Simulation summary

Hf2TiInC (hafnium titanium indium carbide) in P4/mmm by r²SCAN -> product of resistivity and electron mean free path along the least favourable axis 19.3 ×10⁻¹⁶ Ω m²
WCr2Rh9 intermetallic in R3m by r²SCAN -> W 5d partial density of states at the Fermi level per eV per W atom 0.47, Cr 3d partial density of states at the Fermi level per eV per Cr atom 1.09, Rh 4d partial density of states at the Fermi level per eV per Rh atom 0.78
NbPd7 intermetallic in I4/mmm by r²SCAN -> average partial charge on niobium by Bader partitioning 1.58 e, average partial charge on palladium by Bader partitioning -0.23 e
SrRhPdSi2 (strontium rhodium palladium silicide) in I-4m2 by r²SCAN -> Sr 4d partial density of states at the Fermi level per eV per Sr atom 0.43, Rh 4d partial density of states at the Fermi level per eV per Rh atom 0.80, Pd 4d partial density of states at the Fermi level per eV per Pd atom 0.43, Si 3p partial density of states at the Fermi level per eV per Si atom 0.47
C5H9FN2O3 in P212121 by r²SCAN+rVV10 -> average QTAIM atomic volume of C 6.3 Å³, average QTAIM atomic volume of H 4.0 Å³, average QTAIM atomic volume of O 17.2 Å³, average QTAIM atomic volume of N 14.7 Å³, average QTAIM atomic volume of F 15.2 Å³
CaYCu2Ga4 intermetallic in Amm2 by r²SCAN -> lightness in the CIE L*a*b* color space 81, color coordinate a* 0.00, CIELAB b* 5, chroma (C*_ab) 5
GaAl(PO4)2 in C2 by r²SCAN -> C46 -0.2 GPa
LiAgCo2F8 (lithium silver cobalt fluoride) in Cmmm by r²SCAN+U -> shortest Co–F bond length 1.86 Å, shortest Li–F bond length 2.01 Å, shortest Ag–F bond length 2.24 Å
Cs2GeBr5F in I4mm by r²SCAN+rVV10 -> energy above the hull (EAH) 30 meV atom⁻¹, cohesive energy 3.12 eV atom⁻¹, D_calc 4.31 g cm⁻³
CaRu2Sb2 in I4/mmm by r²SCAN -> reflectance (λ = 450 nm) 37 %, reflectance (λ = 550 nm) 44 %, reflectance (λ = 633 nm) 47 %, reflectance (λ = 650 nm) 47 %
La2Au4ZnGa3 in P-4m2 by r²SCAN -> theoretical E_g^SOC 0.00 eV
C7H13N3O5 in P21 by r²SCAN+rVV10 -> effective mass of holes at 12° to the ab-plane normal 8.9 m_0, hole mass along the b-axis 12 m_0, hole effective mass at 12 degrees from the crystallographic a direction 41 m_0
La2Pd3GaAl4 in P-4m2 by r²SCAN -> Im ε_inter at ħω = 0.5 eV 93, Im ε_inter at ħω = 0.75 eV 48, Im ε_inter at ħω = 1 eV 29, Im ε_inter at ħω = 1.25 eV 23, Im ε_inter at ħω = 1.5 eV 25, Im ε_inter at ħω = 2 eV 15
CaLaRhPt intermetallic in Amm2 by r²SCAN -> Pt 5d electron count per atom (filled states) 9.3, barycentre of the filled part of the Pt 5d band referenced to the Fermi energy -2.86 eV
Ni2IrPdSi2 (nickel iridium palladium silicide) in P4mm, 193Ir Mössbauer resonance by r²SCAN -> isomeric shift of iridium referred to Ir metal -1.39 mm/s
LuNiGa2 intermetallic in Cmcm by r²SCAN -> bulk modulus B 112 GPa
BaRh3Cu2 intermetallic in P6/mmm by r²SCAN -> lightness in the CIE L*a*b* color space 83, color coordinate a* 2, CIELAB b* 6, chroma (C*_ab) 6
C12H8CuN6O7 in C2/c by r²SCAN+rVV10 -> shortest C–H bond length 1.08 Å, shortest O–N bond length 1.23 Å, shortest C–N bond length 1.30 Å, shortest C–O bond length 1.35 Å, shortest Cu–N bond length 1.97 Å
C4H4CuO6 in P21212 by r²SCAN+rVV10 -> energy above the hull (EAH) 160 meV atom⁻¹, cohesive energy 4.91 eV atom⁻¹, D_calc 2.73 g cm⁻³
Li2Ba2Pb7(P4O13)2(P2O7)2 in P-1 by r²SCAN shifted to the HSE06 gap -> refractive index in the long-wavelength limit 1.78, high-frequency dielectric constant ε_∞ 3.18, real refractive index (589 nm) 1.81, Δn (long-wavelength limit) 0.015, optical birefringence at 589 nm 0.016, reciprocal dispersive power 44
Cs2KCu3P2 (cesium potassium copper phosphide) in R-3m by r²SCAN+rVV10 -> main component V_zz of the EFG tensor at Cs 2.56 ×10²¹ V/m², asymmetry parameter η of the Cs EFG tensor 0.00, Cs quadrupolar coupling magnitude 0.212 MHz, highest pure quadrupole resonance frequency of cesium 0.046 MHz, main component V_zz of the EFG tensor at K -1.89 ×10²¹ V/m², asymmetry parameter η of the K EFG tensor 0.00
ScMg3In in R3m by r²SCAN -> NN Mg–Mg separation 2.96 Å, shortest Sc–In bond length 3.00 Å, shortest Mg–In bond length 3.05 Å
Ba6AuGa2N (barium gold gallium nitride) in P21/c by r²SCAN -> theoretical band gap of the insulating spin channel 0.23 eV
InTa2Te4 (indium tantalum telluride) in Imm2 by r²SCAN+rVV10 -> product of resistivity and electron mean free path along the least favourable axis 349 ×10⁻¹⁶ Ω m²
AlCrO2Cl2 in Pmm2 by r²SCAN+U+rVV10 -> m_e* along b 1.3 m_0, electron effective mass along [001] 14 m_0, electron effective mass along the a axis 24 m_0
Ca4LaAu5 intermetallic in P4/mmm by r²SCAN -> N(E_F) including spin-orbit coupling 0.67 per eV per atom
Rb2NpCl4F2 in C2/m, 237Np Mössbauer resonance by r²SCAN -> isomer shift at Np nuclei (NpAl2 standard) -6 mm/s
C6H4BrHgNO2 in C2/c by r²SCAN+rVV10 -> slope of E_g versus pressure 73.0 meV/GPa, theoretical V(dE_g/dV) -1.06 eV, theoretical derivative of the smallest direct gap with respect to ln V -1.26 eV, bulk modulus (K) 14.6 GPa
BaAgAlSn2 intermetallic in I-4m2 by r²SCAN -> Ba 5p electron count per atom (filled states) 6.0, barycentre of the filled part of the Ba 5p band referenced to the Fermi energy -14.22 eV, Ag 4d electron count per atom (filled states) 9.8, barycentre of the filled part of the Ag 4d band referenced to the Fermi energy -5.21 eV, Al 3p electron count per atom (filled states) 2.2, barycentre of the filled part of the Al 3p band referenced to the Fermi energy -3.96 eV
Hf3Ti2Zn3 intermetallic in Immm by r²SCAN -> volume per atom 17.7 Å³ per atom
SrGaSnH in P3m1 by r²SCAN -> Ga 4s electron count per atom (filled states) 1.1, occupied Ga 4s band centre relative to the VBM -7.39 eV, Ga 4p electron count per atom (filled states) 2.4, occupied Ga 4p band centre relative to the VBM -3.65 eV, Sn 5s electron count per atom (filled states) 1.3, occupied Sn 5s band centre relative to the VBM -7.50 eV
CsClF4 in I4/mcm by HSE06 -> theoretical VBM–CBM gap 5.58 eV